First-principles data

Task: estimate the GGA-PBEsol result for the S_Te defect (site 1 of 3) in a sheet of WMoSeTe3 (substituted fraction x = 1/18).
Answer: theoretical widest gap in the density of states around E_F 1.211 eV and theoretical electronic gap between occupied and empty levels 1.211 eV

Q: What does r²SCAN give for CaAsP2 in P-1?
A: The E_f is -0.7 eV/atom.

Q: What does GGA-PBEsol give for MoGaO4 in I41md?
A: The C13 is 164.1 GPa, the C33 is 412.2 GPa, the C44 is 100.4 GPa, the maximum spin magnetic moment on a single atom is 0.518 μ_B, the Hill-averaged Poisson ratio is 0.325 and the speed of sound (longitudinal, polycrystalline) is 7.462 km s⁻¹.

Q: What does r²SCAN-L give for the P_Te defect (site 3 of 3) in Hf4S4SeTe3 in P1 (substituted fraction x = 1/6) (remark: doubtful: it includes the strain energy of another functional's geometry)?
A: The substitution energy is 0.9 eV.

Q: What does HSE give for a neutral F interstitial in Ga2Al3As4Sb in Imm2 (30-atom cell)?
A: The theoretical widest gap in the density of states around E_F is 1.114 eV and the theoretical electronic gap between occupied and empty levels is 0.000 eV.

Q: What does r²SCAN+rVV10 give for Se substituting for Cl in Ba4As2ClI in P2/m (1 in 4)?
A: The total spin magnetic moment of the cell is 1 μ_B and the maximum spin magnetic moment on a single atom is 0.347 μ_B.

Task: estimate the HSE result for the Se_O defect in zinc monoxide in F-43m (substituted fraction x = 1/16).
Answer: theoretical widest gap in the density of states around E_F 2.039 eV and theoretical electronic gap between occupied and empty levels 2.039 eV
When undoped ZnO (zinc blende, F-43m) is measured, the band gap is 3.27 eV.

Q: What does GGA-PBEsol give for the (101) surface of Ru2CoAl3 in P4/mmm (11.1 Å film)?
A: The work function Φ is 4.2 eV.

Task: estimate the HSE result for Na2AlGaP2H2 in Cm.
Answer: theoretical E_g 2.9 eV

Task: estimate the HISS result for MoMn2B4 in Immm.
Answer: magnetic moment per atom 0.8 μB/atom

Q: What does GGA-PBEsol give for the neutral N_i defect in Ti11Sb5 in C2 (Sb-rich case, periodic cell with 32 atoms)?
A: The defect formation enthalpy ΔH_f is -2.2 eV.

Q: What does HSE give for a neutral In vacancy in InGa3AsSb3 in Cm (32-atom cell)?
A: The density of states N(E) averaged over approximately E_F ± 0.4 eV is 0.325 states/eV per atom.

Q: What does r²SCAN+rVV10 give for W4NiIr5Co6 in Cmc21 (far pair) (remark: doubtful: it includes the strain energy of another functional's geometry)?
A: The energy change ΔE on forming the pair from isolated defects is -0.065 eV.

Q: What does r²SCAN+D3(BJ) give for CdIn7Se8 in Cm (distant dopant pair)?
A: The shortest Cd···Cd pair distance d_min is 4.982 Å.

Task: estimate the r²SCAN+rVV10 result for a sheet of TeP2O6F2 in P-3 (1 layer).
Answer: ionisation energy 7.5 eV

Q: What does r²SCAN give for the Mg_Hg defect in mercury(II) telluride in P3_221 (substituted fraction x = 1/12)?
A: The substitution energy is -1.4 eV.

Task: estimate the PET-OMat-S (machine-learned potential) result for La3YRu4Pb4Si4 in Cm.
Answer: polycrystalline shear wave velocity 1.859 km s⁻¹ and Debye temperature from elastic constants 220.7 K

Task: estimate the r²SCAN result for a neutral Nb-on-Ti antisite (site 2 of 2) in Ti6NbMoC4 in R3m (24-atom cell).
Answer: density of states N(E) averaged over approximately E_F ± 0.4 eV 0.681 states/eV per atom

Task: estimate the r²SCAN result for an isolated sheet of Cu2MoSe4.
Answer: E_vac − E_CBM 4.4 eV

Q: What does r²SCAN+rVV10 give for the (110) surface of Hf3Fe2Cu in P4/mmm (4.4 Å thick)?
A: The work function Φ is 4.0 eV.

Task: estimate the RS-DDH result for the neutral V_Hf defect in HfZr2SnSe8 in P-3m1 (supercell of 48 atoms) (remark: doubtful: the cell, or its vacuum, may be too small for this result).
Answer: theoretical widest gap in the density of states around E_F 0.696 eV and theoretical electronic gap between occupied and empty levels 0.696 eV

Q: What does r²SCAN give for CdPbAsP in Cc?
A: The shortest interatomic distance is 2.566 Å.

Task: estimate the PBEsol+DMFT result for the (11-20) surface of Zr2VC in P63/mmc (4.8 Å film).
Answer: theoretical E_g 0.0 eV

Q: What does rVV10 give for GeSb4Se4 in P-3m1?
A: The theoretical electronic gap between occupied and empty levels is 0.000 eV.

Task: estimate the r²SCAN result for SnPbSi8Ge8C2 in P1.
Answer: K_0 85 GPa

Task: estimate the r²SCAN result for Hf2Ni2Ga in P4/mbm.
Answer: E_f -0.6 eV/atom

Q: What does SOGGA give for the Si_Sb defect (site 1 of 2) in Pd12InSb3 in P4/mmm (substituted fraction x = 1/6)?
A: The density of states N(E) averaged over approximately E_F ± 0.4 eV is 0.389 states/eV per atom.

Task: estimate the PET-OMat-S (machine-learned potential) result for the (010) surface of CaY5Se6 in C2/m (6.0 Å thick).
Answer: surface energy per unit area 0.9 J/m^2

Task: estimate the r²SCAN result for dihafnium sulfide in P-3m1.
Answer: lattice parameter along the a axis 3.429 Å and lattice parameter c 5.690 Å

Q: What does r²SCAN give for the Sc_Ca defect in cubic antiperovskite Ca3GeO in Pm-3m (substituted fraction x = 1/24) (remark: doubtful)?
A: The total spin magnetic moment of the cell is 0.498 μ_B and the maximum spin magnetic moment on a single atom is 0.264 μ_B.

Q: What does r²SCAN+SOC give for the Hg_Al defect (next to 8 Al, 3 Mo and 1 W) in WMo2Al8 in C2/m (substituted fraction x = 1/24)?
A: The density of states N(E) averaged over approximately E_F ± 0.4 eV is 0.259 states/eV per atom.

Task: estimate the GGA-PBEsol result for Ag2Cr2SnS6 in C2/m.
Answer: CBM effective mass 0.80 m₀